Simulation summary

At the PET-OMAD-S (machine-learned potential) level, Al₂In₄PSb₅ (P3m1) shows a VRH shear modulus G of 20.95 GPa, a modulus of elasticity (Hill average) of 54.58 GPa, an elastic stiffness c11 of 72.81 GPa, an elastic stiffness c12 of 33.80 GPa, an elastic stiffness c13 of 27.36 GPa and an elastic stiffness c33 of 93.78 GPa.